{"formula": "monoclinic hafnia", "sg": "P2_1/c, #14", "case": "Li substituting for Hf, -3 charge state, 1 × 10²⁰ defects per cm³, excluding phonon scattering by free carriers", "xc": "HSE06 (partly with r2SCAN force constants) + T-matrix and Boltzmann transport", "remark": "the same calculation in r2SCAN missed its lab check on dopants that give free carriers; the defect's scattering is probably a little low; the host's anharmonic force constants fit less well than usual; rough, as an atom is too loosely held to be harmonic", "mean phonon-defect scattering rate (1.5 THz) [ns⁻¹]": 17, "mean phonon-defect scattering rate (2 THz) [ns⁻¹]": 57, "mean phonon-defect scattering rate (3 THz) [ns⁻¹]": 100, "mean phonon-defect scattering rate (4 THz) [ns⁻¹]": 99, "mean phonon-defect scattering rate (6 THz) [ns⁻¹]": 120, "mean phonon-defect scattering rate (8 THz) [ns⁻¹]": 130}
{"formula": "OH-terminated α-cristobalite SiO2(101) with 4.9 single Si-OH groups per nm²", "case": "band of the Si-Cl stretch of Cl bonded to Si (mixed with the skeletal bend at Si bonded to two C, Cl and O; one mode per cell) at the reacting site after the step O-H* + SiMe3Cl → O-SiMe2Cl* + CH4, simulation cell of 1.6 nm²", "xc": "PBEsol", "remark": "not checked against measurements; the product may have lower forms; rough, from few k-points", "infrared intensity (per cell, summed over both in-plane directions) [km/mol]": 71}
{"formula": "glassy Ga2O3", "case": "Ga atom (neighbours O at 1.85, 1.91, 1.93 and 2.06 Å; H at 1.63 Å; nearest metal Ga at 2.92 Å; 1.63 Å from the defect) at an O vacancy holding two H (charge +2; as one H on metal and a hydroxyl; the missing O was bonded to 3 Ga; nearest metals Ga at 1.8 Å, Ga at 1.9 Å, Ga at 2.2 Å, Ga at 2.8 Å and Ga at 2.9 Å)", "xc": "r2SCAN ΔSCF", "remark": "not checked against measurements; a learned potential made the glass; without the cell's charged background, about 0.2 eV higher per unit of positive charge", "core-level Ga 2p binding-energy shift (relative to its element's mean in the defect-free film) [eV]": 0.26}
{"formula": "underdense amorphous InGaZnO4 of density 5.53 g/cm³", "case": "O atom (bonded to 2 Ga and 1 Zn; 3.27 Å from the defect) at an O vacancy (charge +2; the missing O was bonded to 1 In and 2 Ga; nearest metals In at 2.1 Å, Ga at 2.6 Å, Ga at 2.6 Å, In at 3.3 Å and Zn at 3.4 Å)", "xc": "r2SCAN", "remark": "not checked against measurements; a learned potential made the glass; without the cell's charged background, about 0.2 eV higher per unit of positive charge; with the core hole its sign may differ", "initial-state O 1s binding-energy shift (relative to its element's mean in the defect-free film) [eV]": 0.13, "initial-state O 1s binding-energy shift (relative to the same atom without the defect) [eV]": -0.02}
{"formula": "hcp Ti (21-33) twin boundary", "xc": "r2SCAN", "remark": "a lower structure may exist; may depend on the cell's size", "shortest Ti-Ti distance [Å]": 2.55}
{"formula": "Ru_2 on TiN(111):NH, with NH in all sites of the next N layer", "case": "lowest-energy structure found, unreacted with the surface", "xc": "RPBE", "remark": "the same calculation in r2SCAN+rVV10 missed its lab check; rests on an intact structure that is metastable against reacting with the surface; an idealized termination", "binding energy per atom against isolated adatoms (positive if bound) [eV]": -0.03, "energy to detach one atom as an isolated adatom [eV]": -0.06, "energy per atom relative to the bulk metal [eV]": 3.53, "binding energy per atom against free atoms (positive if bound) [eV]": 2.44}
{"formula": "loss of one H atom from adsorbed CHOH to the Cu(111) surface, leaving COH* and H*", "xc": "harmonic transition-state theory on r2SCAN+rVV10//rev-vdW-DF2", "remark": "the same calculation in rev-vdW-DF2 missed its lab check on barriers", "log10 of the forward rate constant in s⁻¹ (200 °C)": 7.6, "log10 of the forward rate constant in s⁻¹ (300 °C)": 8.6, "log10 of the forward rate constant in s⁻¹ (400 °C)": 9.3, "log10 of the backward rate constant in s⁻¹ (300 °C, per site at unit coverages)": 7.7}
{"formula": "reaction CHC* → CH* + C* on Ru(0001) precovered with 3.9 CO per nm²", "case": "A = 1.02 nm²", "xc": "r2SCAN+rVV10//rev-vdW-DF2", "remark": "not checked against measurements", "reaction energy (each species adsorbed separately) [eV]": -0.25}
{"formula": "amorphous Al2O3 surface with an OH density of 7.2 nm⁻²", "case": "full inhibitor layer of hexamethyldisilazane (bound by SiMe3(NHSiMe3) + H* → SiC3H9* + SiC3H11N), 2.7 molecules per nm² in a 1.11 nm² surface cell", "xc": "r2SCAN+rVV10", "remark": "one patch of a glass that a learned potential made; the slab has a lower form; this layer may not form", "highest occupied level of the slab (relative to vacuum) [eV]": -6.38, "lowest unoccupied level of the slab (relative to vacuum) [eV]": -2.15}
{"formula": "the reaction Mo(CH3C(CH2)(CH3)N)((CH3)3CN)(N(CH3)2)2* → Mo((CH3)3CN)(N(CH3)2)2* + CH3C(CH2)(CH3)N* on Mo(321)", "xc": "rev-vdW-DF2", "remark": "this method puts whole depositions too far uphill", "reaction energy (each species adsorbed separately) [eV]": -1.59}
{"formula": "PH3 adsorbed on Ni/Si-terminated NiSi(010) (axes b < a < c)", "xc": "RPBE//rev-vdW-DF2", "remark": "the same calculation in rev-vdW-DF2 missed its lab check", "adsorption energy (negative if bound) [eV]": -0.51}
{"formula": "Hf in place of one Si atom 4.2 Å below the Si-terminated TaSi2(10-12) surface", "xc": "rev-vdW-DF2", "height of Hf above the clean surface's top atoms [Å]": -4.01, "displacement of Hf from the lattice site [Å]": 0.19, "distance from Hf to the nearest Si [Å]": 2.70, "distance from Hf to the nearest Ta [Å]": 2.78, "Bader charge of Hf [e]": 1.05, "largest displacement of a host atom [Å]": 0.34}
{"formula": "AlZr", "sg": "Cmcm, #63", "case": "Zr vacancy", "xc": "RPBE", "remark": "not checked against measurements; its lowest form is Al vacancy plus Al on Zr's site", "binding energy (positive if they attract) (Al vacancy and Al on Zr's site) [eV]": 0.56}
{"formula": "oxygen-deficient Al-doped rutile TiO2 (2 Ti-site Al and 1 O vacancy in 16 f.u.)", "case": "lowest arrangement found, (101) film strained 50% of the way to the lattice of SnO2, space group P1", "xc": "r2SCAN+rVV10", "remark": "not checked against measurements; the rutile cell can't hold a distortion that may lower it; for one orientation of the dopants", "effective coordination number of Ti": 5.4, "largest displacement of Ti from its ideal site [Å]": 0.40, "largest displacement of O from its ideal site [Å]": 0.16}
{"formula": "GeHfRh", "sg": "P-62m, #189", "case": "cell and coordinates from the r²SCAN meta-GGA", "xc": "LAK", "ballistic conductance per area (across the (0001) plane) [×10¹⁵ S/m²]": 0.457, "ballistic conductance per area (across the (10-10) plane) [×10¹⁵ S/m²]": 0.299, "ballistic conductance per area (across the (11-20) plane) [×10¹⁵ S/m²]": 0.305, "ballistic conductance per area (across the (10-11) plane) [×10¹⁵ S/m²]": 0.447}
{"formula": "AlH(hfac)* → AlH* + hfac* on the Rh(111) surface", "case": "hfac: hexafluoroacetylacetonate", "xc": "RPBE//rev-vdW-DF2", "remark": "only an estimate, as no saddle converged", "activation barrier from the adsorbed reactant [eV]": 1.82}
{"formula": "(0001)-oriented β-Si3N4 with 6.0 NH2 and 6.0 NH surface species per nm²", "case": "band of the symmetric C-H stretch of CH2 bonded to C and Si (one mode per cell) at the reacting site after the step N-H* + Si(nPr)Cl3 → N-Si(nPr)Cl2* + HCl, simulation cell of 1.5 nm²", "xc": "PBEsol", "remark": "not checked against measurements; the product may have lower forms", "infrared intensity (per cell, field normal to the surface) [km/mol]": 0.0}
{"formula": "gas-phase reaction SeHF → SeH + F", "xc": "r2SCAN-D4//PBE0-D3(BJ)", "bond dissociation enthalpy at 298 K [kJ/mol]": 320.4}
{"formula": "C2H6 adsorbed on Si/Ti-terminated Ti5Si3(0001)", "xc": "detailed balance with unit sticking on optB88-vdW//rev-vdW-DF2", "remark": "the same calculation in rev-vdW-DF2 missed its lab check on binding energies; the program warned about an electronic state", "log10 of the desorption rate constant in s⁻¹ (200 °C)": 11.2, "log10 of the desorption rate constant in s⁻¹ (300 °C)": 11.8, "log10 of the desorption rate constant in s⁻¹ (400 °C)": 12.2}
{"formula": "gas-phase reaction Pt(thd)2 → Pt(thd) + thd", "case": "thd: 2,2,6,6-tetramethyl-3,5-heptanedionato", "xc": "ωB97M-V//PBE0-D3(BJ)", "remark": "not checked against measurements", "bond dissociation enthalpy at 298 K [kJ/mol]": 470.2, "Gibbs energy of reaction at 298 K and 1 bar [kJ/mol]": 389, "Gibbs energy of reaction at 500 K and 1 bar [kJ/mol]": 333, "Gibbs energy of reaction at 700 K and 1 bar [kJ/mol]": 276}
{"formula": "Cl⁺ fragment ion production via e⁻ + LaCl3(NH3) → LaCl2(NH3) + Cl⁺ + 2e⁻ in the gas phase", "xc": "r2SCAN-D4//ωB97X-D3(BJ)", "remark": "not checked against measurements", "thermochemical threshold energy at 0 K [eV]": 18.52}
{"formula": "HZO", "sg": "Pc, #7", "case": "Si substituting for Hf, polar orthorhombic phase, Hf and Zr in alternate (001) planes, charge +1, spin 1/2, about C1 symmetry, nucleus: Zr with 7 O at 2.10 to 2.22 Å, 2.14 Å from the atom with the most spin", "xc": "r2SCAN on HSE06 geometries", "quadrupole coupling eQVzz/h of ⁹¹Zr [MHz]": 17.2, "net spin on the atom (in its Voronoi cell) [electrons]": -0.009}
{"formula": "Si vacancy on the Si-terminated (210) surface of CsCl-type RuSi", "case": "unreconstructed surface, lowest-energy termination", "xc": "RPBE", "remark": "not checked against measurements; this ideal face wouldn't be stable in equilibrium", "effective formation energy (against the bulk, stoichiometric crystal at 300 °C) [eV]": 0.29}
{"formula": "cubic diamond (carbon)", "case": "substitutional Zr, zero net charge", "xc": "HSE06 (partly with r2SCAN force constants) + T-matrix and Boltzmann transport", "remark": "the same calculation in r2SCAN missed its lab check; from a small supercell, whose images affect the defect strongly", "lattice thermal conductivity at 300 K (1e17 defects/cm³) [W/(m K)]": 2570, "lattice thermal conductivity at 300 K (1e18 defects/cm³) [W/(m K)]": 2320, "lattice thermal conductivity at 300 K (1e19 defects/cm³) [W/(m K)]": 1450, "lattice thermal conductivity at 300 K (1e20 defects/cm³) [W/(m K)]": 462}